DFT results

[DFT (PBEsol)] CdNiF4, film with its surfaces parallel to the (010) planes, ~10 Å thick ({110} of the parent tetragonal lattice), outermost F replaced by Br: magnetic moment per atom = 0.3 μB/atom
[r2SCAN meta-GGA] rutile chromium(IV) oxide(100), d_slab = 6.6 Å: magnetic moment per atom = 0.7 μB/atom
[r2SCAN meta-GGA] PuOsB4 (space group Cmmm), (010) surface, 9.4 Å film (remark: not the ground state): magnetic moment per atom = 0.7 μB/atom
[r²SCAN+rVV10] trigonal LaNiO6I(11-20) (space group P312), d_slab = 7.8 Å: magnetic moment per atom = 0.1 μB/atom
[DFT (PBEsol)] SrRuPb2O6 (space group P21/c), (001) surface, 8.3 Å film: magnetic moment per atom = 0.1 μB/atom
[HSE06 hybrid DFT] double perovskite strontium cobalt tungstate(100) (space group I4/m), d_slab = 8.3 Å (remark: not the ground state): magnetic moment per atom = 0.3 μB/atom
[N12] Nb7Fe6 (space group R-3m), (10-11) surface, 12.6 Å film: magnetic moment per atom = 0.7 μB/atom
[HSE06 hybrid DFT] orthorhombic MnNiGe: magnetic moment per atom = 1.2 μB/atom
[r2SCAN meta-GGA] rhombohedral CoNi2Zn(10-10) (space group R-3m), d_slab = 3.6 Å: magnetic moment per atom = 0.8 μB/atom
[HSE06 hybrid DFT] orthorhombic VFeMnGeN (space group Fmmm) (remark: doubtful: the run may have ended in a false, metastable or unconverged electronic or spin state): magnetic moment per atom = 0.1 μB/atom
[BEEF-vdW] Pd6MnNiS8 (space group P2/m): magnetic moment per atom = 0.2 μB/atom
[HSE06+D3] monoclinic VPt3S4Se4 (space group Pm), free-standing 2D crystal, 2 monolayers: magnetic moment per atom = 0.1 μB/atom
[HSE06 hybrid DFT] MnRhAs (space group P63mc): magnetic moment per atom = 1.2 μB/atom
[r²SCAN+rVV10] WVO4 (space group Pmn21): magnetic moment per atom = 0.4 μB/atom
[DFT (PBEsol)] TaCrGe, film with its surfaces parallel to the (10-10) planes, film thickness ~12 Å, plane indexed on the ordered lattice: magnetic moment per atom = 0.2 μB/atom
[r²SCAN+rVV10] NaMn3O6 (space group C2/m), (010) surface, 8.4 Å film: magnetic moment per atom = 1.0 μB/atom
[r2SCAN meta-GGA] cubic Ra2LaOsO6(110) (space group Fm-3m), d_slab = 9.1 Å (remark: not the ground state): magnetic moment per atom = 0.3 μB/atom
[HSEsol] rhombohedral LaCrAs2(11-20) (space group R-3m), d_slab = 6.0 Å: magnetic moment per atom = 0.8 μB/atom
[optB86b-vdW] tetragonal Cr2Rh3Zn(101) (space group P4/mmm), d_slab = 11.3 Å (remark: doubtful): magnetic moment per atom = 0.4 μB/atom
[HISS] monoclinic CoRh2Pd12 (space group C2/m) (remark: doubtful: the cells may be in different spin or electronic states, so their differences needn't come from the stated change): magnetic moment per atom = 0.7 μB/atom
[DFT (PBEsol)] orthorhombic Rb2Co2NiS4(110) (space group Fmmm), d_slab = 9.8 Å: magnetic moment per atom = 0.3 μB/atom
[WC] tetragonal potassium manganese trichloride (space group P4/mbm) (remark: not the ground state): magnetic moment per atom = 1.0 μB/atom
[DFT (PBEsol)] ZrFeSb (space group P63mc), (11-20) surface, 6.5 Å film: magnetic moment per atom = 0.5 μB/atom
[MS-B86bl] PdNi4, film with its surfaces parallel to the (110) planes, approx. thickness: 8 Å, orientation: {210} (parent cubic basis), substitution: Pt for outermost Ni: magnetic moment per atom = 0.6 μB/atom
[DFT-LDA] monoclinic VPt2S4Te2 (space group C2/m), free-standing 2D crystal, 1-layer (remark: doubtful): magnetic moment per atom = 0.1 μB/atom
[PBEsol+SOC] Ru2CoNi2Al5 (space group P4/mmm), (110) surface, 4.2 Å film (remark: doubtful): magnetic moment per atom = 0.0 μB/atom
[r2SCAN meta-GGA] IrCo2Ni, film with its surfaces parallel to the (11-20) planes, ~8 Å thick, outermost Co replaced by Ru (remark: doubtful: this method may have relaxed the cell to another structure than the given one): magnetic moment per atom = 1.3 μB/atom
[DFT (PBEsol)] Ni7Zn3 (space group C2/m), (110) surface, 10.3 Å film: magnetic moment per atom = 0.2 μB/atom
[EV93] L12 TiCo3 (space group Pm-3m) (remark: doubtful): magnetic moment per atom = 0.7 μB/atom
[DFT (PBEsol)] trigonal RuRh3Co2(11-20) (space group P3m1), d_slab = 4.0 Å: magnetic moment per atom = 0.7 μB/atom
[HSEsol] hexagonal Co2Pd(10-10) (space group P-62m), d_slab = 7.8 Å (remark: doubtful: the cells may be in different spin or electronic states, so their differences needn't come from the stated change): magnetic moment per atom = 1.4 μB/atom
[r²SCAN+rVV10] trigonal Na2ReI6 (space group P-31m) (remark: not the ground state): magnetic moment per atom = 0.3 μB/atom